Within HSE06 hybrid DFT, OSSb (space group I4/mmm) (uniaxially strained by -2% along [110]) is found to have a lowest optical phonon at the zone centre (negative if imaginary) of -101.9 cm⁻¹.